ordered SrMg₀.₂₅Zn₀.₇₅ (I4₁/amd)
functional: AM05
remark: doubtful: it includes the strain energy of another functional's geometry
relative energy vs. P4/mmm ordering: -3.383 meV/atom

chromium monoboride (Cmcm)
functional: HSE12s
density of states N(E) averaged over approximately EF ± 0.2 eV: 0.421 states/eV per atom
average electron speed at the Fermi level: 4.938 10⁵ m/s